According to harmonic transition-state theory on RPBE//rev-vdW-DF2, splitting of chemisorbed BH into boron and hydrogen adatoms on Mo(110) pre-covered by boron at 23.2 atoms/nm² (1.12 nm² cell) has a log10 kf(200 °C) in s⁻¹ of 12.1, a log10 kf(300 °C) in s⁻¹ of 12.2, a log10 kf(400 °C) in s⁻¹ of 12.3 and a log10(k_rev/s⁻¹) at 300 °C, per site at unit coverages of 8.7.
At the harmonic transition-state theory on r2SCAN+rVV10//rev-vdW-DF2 level, the reaction RuO3(OH)* → RuO3* + OH* on Ru(10-11) (remark: the same calculation in rev-vdW-DF2 missed its lab check on barriers; a bond is so stretched that an adsorbate may be little more than its pieces) shows a log10 kf(200 °C) in s⁻¹ of 8.4, a log10 kf(300 °C) in s⁻¹ of 9.3 and a log10 kf(400 °C) in s⁻¹ of 10.0.